Computed values

Rb2AgFeCl6 in Fm-3m | r²SCAN+U+rVV10 | E_above_hull: 0.0 meV/atom | mass density: 3.56 g/cm3